NbSn/amorphous ZrO₂ gate stack
functional: DFT-r2SCAN
remark: a learned potential made the glass
metal work function after separation from the dielectric: 4.275 eV
W_sep (unrelaxed): 0.696 J m⁻²

OsW/amorphous Al₂O₃ gate stack
functional: DFT-r2SCAN
remark: a learned potential made the glass
metal work function after separation from the dielectric: 4.527 eV
W_sep (unrelaxed): 2.322 J m⁻²

LaNi/amorphous Al₂O₃ gate stack
functional: DFT-r2SCAN
remark: a learned potential made the glass
metal work function after separation from the dielectric: 2.566 eV
W_sep (unrelaxed): 2.635 J m⁻²

crystalline ReRh/amorphous HfO₂ gate stack, with 2 O/nm² at the interface
functional: DFT-r2SCAN
remark: a learned potential made the glass
metal work function after separation from the dielectric: 5.423 eV
W_sep (unrelaxed): 1.975 J m⁻²

Hf₃Zr/amorphous HfSiO₄ gate stack
functional: DFT-r2SCAN
remark: a learned potential made the glass
metal work function after separation from the dielectric: 3.340 eV
W_sep (unrelaxed): 3.386 J m⁻²

largely disordered RuZr/amorphous HfO₂ gate stack
functional: DFT-r2SCAN
remark: a learned potential made the glass
metal work function after separation from the dielectric: 3.387 eV
W_sep (unrelaxed): 4.176 J m⁻²

crystalline Mo3NbN4 on amorphous Al2O3
functional: DFT-r2SCAN
remark: a learned potential made the glass
metal work function after separation from the dielectric: 3.519 eV
W_sep (unrelaxed): 1.489 J m⁻²

largely disordered Zr₃Cr/amorphous HfSiO₄ gate stack, with 7 O/nm² at the interface
functional: DFT-r2SCAN
remark: a learned potential made the glass
metal work function after separation from the dielectric: 3.314 eV